CuAuSeS3 (P2_1/m, no. 11), (10-1)-oriented surface, Se-terminated, with 2 S beneath by r2SCAN → surface energy 0.19 J/m2
AgIn2AsS2 (I-4m2, no. 119) by r²SCAN+rVV10 → energy above hull 54 meV/atom, cohesive energy 3.41 eV/atom, density 5.17 g/cm³